{"formula": "potassium thallium fluoride K3TlF4", "sg": "Amm2", "xc": "r²SCAN shifted to the HSE06 gap", "n(0)": 1.60, "high-frequency dielectric constant ε_∞": 2.55, "589 nm refractive index": 1.62, "double refraction at long wavelengths": 0.002, "birefringence at 589 nm": 0.002, "ν_d": 30}
{"formula": "intermetallic Ba2CdGa7", "sg": "P-4m2", "xc": "r2SCAN", "cell volume per atom [Å³/atom]": 23.0}
{"formula": "CaBi2SnO6", "sg": "R3", "xc": "GW (G0W0 from r²SCAN)", "calculated band-gap energy [eV]": 4.55}
{"formula": "zinc manganese titanium oxide ZnMnTi2O6", "sg": "R3", "xc": "r²SCAN+U", "Zn 3d orbital occupancy per atom": 9.9, "band center ε_3d − E_VBM of occupied Zn states [eV]": -5.45, "Mn 3d orbital occupancy per atom": 5.1, "band center ε_3d − E_VBM of occupied Mn states [eV]": -2.30, "Ti 3d orbital occupancy per atom": 1.9, "band center ε_3d − E_VBM of occupied Ti states [eV]": -4.16}
{"formula": "niobium manganese ruthenium boride Nb5MnRu10B4", "sg": "P4/m", "xc": "r2SCAN", "formation energy from the elements [eV per atom]": -0.50}
{"formula": "intermetallic La2RhAl", "sg": "Amm2", "xc": "r2SCAN", "electronic density of states at the Fermi level N(E_F) [per eV per atom]": 0.80}
{"formula": "scandium hafnium tantalum carbide Sc2HfTaC4", "sg": "P2/m", "xc": "r2SCAN", "CIELAB lightness L*": 71, "a* value": 2, "CIELAB b*": 3, "CIELAB chroma": 4}
{"formula": "intermetallic VFe4", "sg": "P42/m", "xc": "r2SCAN", "formation energy from the elements [eV per atom]": -0.09}